{"formula": "(10-1)-oriented As2Ba4Bi5 surface", "sg": "P2/m", "xc": "r2SCAN+rVV10", "remark": "perhaps lowered by a distortion", "surface formation energy [J/m^2]": 0.45}
{"formula": "(102)-oriented Al2NiRh surface", "sg": "P4/mmm", "case": "without spin polarization", "xc": "r2SCAN+rVV10", "surface formation energy [J/m^2]": 2.08}
{"formula": "(10-2)-oriented Cr3Nb5Se20 surface", "sg": "Pm", "xc": "r2SCAN+rVV10", "surface formation energy [J/m^2]": 0.29}
{"formula": "AlAsO4", "sg": "P2/c", "case": "(010) surface", "xc": "r2SCAN+rVV10", "surface formation energy [J/m^2]": 1.35}
{"formula": "(13-40)-oriented C13Ti3W10 surface", "sg": "P-6", "xc": "r2SCAN", "surface formation energy [J/m^2]": 3.00}
{"formula": "(001)-oriented BiCdClO2 surface", "sg": "P4mm", "xc": "r2SCAN+rVV10", "surface formation energy [J/m^2]": 0.65}
{"formula": "(213)-oriented tetragonal diplatinum silicide surface", "xc": "r2SCAN+rVV10", "surface formation energy [J/m^2]": 1.84}
{"formula": "(010)-oriented LiN3Zr2 surface", "sg": "Immm", "xc": "r2SCAN", "surface formation energy [J/m^2]": 1.25}
{"formula": "(103)-oriented N5NaNb2Ti2 surface", "sg": "C2/m", "xc": "r2SCAN", "surface formation energy [J/m^2]": 1.20}
{"formula": "(411)-oriented CoFe7 surface", "sg": "Im-3m", "xc": "r2SCAN", "surface formation energy [J/m^2]": 2.67}
{"formula": "(100)-oriented PdSe4SnTl2 surface", "sg": "I4/mcm", "xc": "r2SCAN", "surface formation energy [J/m^2]": 0.18}
{"formula": "(110)-oriented RhSbZn surface", "sg": "F-43m", "xc": "r2SCAN+rVV10", "surface formation energy [J/m^2]": 1.24}
{"formula": "(100)-oriented MgTe4Zn3 surface", "sg": "P-43m", "xc": "r2SCAN", "surface formation energy [J/m^2]": 0.40}
{"formula": "(310)-oriented Ge12KPt4 surface", "sg": "Im-3", "xc": "r2SCAN", "remark": "perhaps lowered by a distortion", "surface formation energy [J/m^2]": 0.84}
{"formula": "(112)-oriented InZn4 surface", "sg": "Cmcm", "xc": "r2SCAN", "surface formation energy [J/m^2]": 0.52}
{"formula": "(001)-oriented Cu2SSe surface", "sg": "I-42d", "xc": "PBEsol", "surface formation energy [J/m^2]": 0.47}
{"formula": "(10-10)-oriented Al19Co8Li9 surface", "sg": "P-31m", "case": "without spin polarization", "xc": "r2SCAN", "surface formation energy [J/m^2]": 1.40}
{"formula": "Ti4N5", "sg": "P-1", "case": "(001) surface", "xc": "r2SCAN", "surface formation energy [J/m^2]": 1.32}
{"formula": "(110)-oriented MgPtTe surface", "sg": "F-43m", "xc": "r2SCAN+rVV10", "surface formation energy [J/m^2]": 0.82}
{"formula": "(100)-oriented BO4V surface", "sg": "I-4", "xc": "r2SCAN+U+rVV10", "surface formation energy [J/m^2]": 0.38}
{"formula": "CuNi40IrTe32", "sg": "Pm", "case": "(001) surface", "xc": "r2SCAN", "surface formation energy [J/m^2]": 0.16}
{"formula": "(411)-oriented Ba5Ga2 surface", "sg": "Ibam", "xc": "PBEsol", "remark": "perhaps lowered by a distortion", "surface formation energy [J/m^2]": 0.41}
{"formula": "(100)-oriented BaHfO6W2 surface", "sg": "Amm2", "xc": "r2SCAN", "remark": "may be polar", "surface formation energy [J/m^2]": 1.33}
{"formula": "(100)-oriented Mg15Se11Te4 surface", "sg": "P21", "xc": "r2SCAN", "surface formation energy [J/m^2]": 0.44}
{"formula": "(102)-oriented B2Mn5Si surface", "sg": "I4/mcm", "xc": "r2SCAN", "surface formation energy [J/m^2]": 2.27}
{"formula": "Yb4ZrN4", "sg": "C2/m", "case": "(31-2) surface", "xc": "r2SCAN", "surface formation energy [J/m^2]": 0.99}
{"formula": "(11-20)-oriented Ga2Ge5Ni4 surface", "sg": "R-3m", "case": "without spin polarization", "xc": "PBEsol", "surface formation energy [J/m^2]": 1.02}
{"formula": "Al6As4S3", "sg": "Cmc21", "case": "(100) surface", "xc": "r2SCAN+rVV10", "surface formation energy [J/m^2]": 0.75}
{"formula": "Al3VO6", "sg": "P-1", "case": "(100) surface", "xc": "r2SCAN+U", "surface formation energy [J/m^2]": 1.72}
{"formula": "(11-1)-oriented BeI6Zr surface", "sg": "Cm", "xc": "r2SCAN", "surface formation energy [J/m^2]": 0.07}
{"formula": "Ca9Bi2Te6", "sg": "P21/c", "case": "(11-1) surface", "xc": "r2SCAN+rVV10", "surface formation energy [J/m^2]": 0.59}
{"formula": "(001)-oriented Ag2Pt surface", "sg": "C2/m", "xc": "r2SCAN+rVV10", "surface formation energy [J/m^2]": 1.43}